DFT results

Cr1 F6 Tl1 Zn1 (space group P312) by HSE06 -> calculated band-gap energy 5.12 eV
Cu1 Mg1 Y1 Zn1 (space group F4̄3m) by r2SCAN -> calculated band-gap energy 0.00 eV